Crystal & System & Functional & Remark & Share of the conduction band edge on Ta [%] & Spin splitting of the conduction band edge (minority minus majority) [eV] \\
\hline
rutile GeO$_2$ (P42/mnm) containing 2.2×10²¹ cm⁻³ substitutional Ta on Ge sites (6.25% site fraction) & neutral dopants in a periodic supercell, undoped r2SCAN lattice parameters, without SOC & r²SCAN & not checked against measurements; dopant states pin the Fermi level, so the carrier count is an estimate & 3.4 & 0.034 \\